Within RPBE, a regular Si-Si bond near the interface of SiO2 on Si(001) (0.2 Å into the amorphous SiO2 from interface 2, total charge 0, reaction: Si-Si + HF → Si-F + H-Si) (remark: one path at one site in one model; not checked against measurements) is found to have an E$_a$ (forward) of 0.78 eV, an E$_a$,rev of 1.90 eV and a reaction energy of -1.12 eV. Within transition-state theory on optB88-vdW//r²SCAN+rVV10, the reaction HfCl4 → HfCl3* + Cl* at a full inhibitor layer of methanesulfonic acid (bound by MeSO3H → CH3SO3* + ½ H2; 5.7 per nm²) on bare (0001) face of ruthenium (supercell area 1.57 nm², p$_{gas}$ = 10 Pa) (remark: not checked against measurements; a product has no bond to the surface, and might desorb; from a constrained structure, not a true saddle; includes a rearrangement of the surface; the inhibitors move aside, over an unknown barrier; the product can fall back, so it assumes a further step that takes 1 s; the top may be a constrained point on the way into the layer; with estimated vibrations) is found to have a log10 of the net turnover frequency in s⁻¹ at 150 °C, neglecting competing reactions of -7.8, a log10 of the net turnover frequency in s⁻¹ at 250 °C, neglecting competing reactions of -6.3 and a log10 of the net turnover frequency in s⁻¹ at 350 °C, neglecting competing reactions of -6.0. Within HSE06 on r²SCAN geometries, a Zn atom (neighbours O at 1.86, 1.96 and 2.13 Å; H at 1.67 Å; nearest metal Ga at 2.68 Å; 1.67 Å from the defect) at interstitial H (charge 0; as H on metal; nearest metals Zn at 1.7 Å, Zn at 1.7 Å, Zn at 3.3 Å, Ga at 3.4 Å and In at 3.5 Å) in amorphous In-Ga-Zn-O (In:Ga:Zn = 1:1:4) (remark: a learned potential made the glass; the structure isn't a minimum in HSE06; the isotropic part lacks core polarization; this form is never the stable one in HSE06) is found to have an isotropic value of the ⁶⁷Zn hyperfine A tensor of -14.7 MHz, a ⁶⁷Zn hyperfine principal value (smallest in magnitude) of 5.4 MHz, a ⁶⁷Zn hyperfine principal value (intermediate in magnitude) of -20.1 MHz and a principal ⁶⁷Zn HFCC (largest in magnitude) of -29.3 MHz. Within PBEsol on HSE06 geometries, a pair made of a substitutional N atom and H in an interstitial position ($\mathrm{N_{C}}$–$\mathrm{H_{i}}$) in diamond (carbon) (charge +1, spin 1/2, about C3v symmetry, nucleus: C with 4 C at 1.52 to 1.54 Å, 3.66 Å from the atom with the most spin, mean of 3 alike) is found to have an isotropic ¹³C hyperfine coupling constant of 8.82 MHz, a b(¹³C) (where A∥ = a + 2b) of 1.69 MHz and a net spin within the atom's Voronoi cell of 0.012 electrons. Within r²SCAN + Boltzmann transport with a constant relaxation time, La$_4$Sb$_3$ (I$\bar{4}$3d, #220) (crystal structure from r2SCAN) (remark: this method missed its lab check on Hall coefficients for a constant mean free path; without dispersion, so weakly bound layers or chains may lie too far apart; the mean Hall coefficient's sign depends on the scattering that is assumed) is found to have a normal Hall coefficient at 295 K (low field, negative for n-type conduction) of 0.940 ×10⁻¹⁰ m³/C. Within ωB97M(2)//PBE0-D3(BJ), the gas-phase reaction SiH2(SMe2) → SiH2 + Me2S (remark: not checked against measurements) is found to have a bond strength as the dissociation enthalpy at T = 298 K of 111.2 kJ/mol. Within HISS, a S substitutional on O (SO) in α-alumina (R$\bar{3}$c, #167) (N↑ − N↓ equivalent to 0 μB at q = +4 and 1 μB at q = +3) (remark: it has rearranged away from the named sites; one charge is never the lowest (negative U); an unsure charge correction; such values missed their lab check) is found to have a Franck–Condon relaxation energy in charge state +4 after a vertical transition from charge state +3 of 3.06 eV, a dimensionless Huang–Rhys coupling constant S for the defect relaxing in charge state +4 from its charge +3 geometry of 48, a ħω_eff, charge state q = +4, along the +4/+3 configuration coordinate of 60 meV, a Franck–Condon relaxation energy in charge state +3 after a vertical transition from charge state +4 of 2.40 eV, a dimensionless Huang–Rhys coupling constant S for the defect relaxing in charge state +3 from its charge +4 geometry of 53 and a ħω_eff, charge state q = +3, along the +4/+3 configuration coordinate of 41 meV. the MoSSe-on-MoSe$_2$ bilayer in metal-over-metal AbA CbC stacking (S-Mo-Se, S facing MoSe$_2$) (site letters run upward, cations lowercase and anions uppercase, layers constrained to equal in-plane lattice constants) was studied in optB86b-vdW (remark: not checked against measurements; sensitive to the choice of valence shells), where its E − E(AbA BaB) equals 15.36 meV per unit cell and its interlayer spacing d (between the facing atomic planes) equals 3.143 angstrom.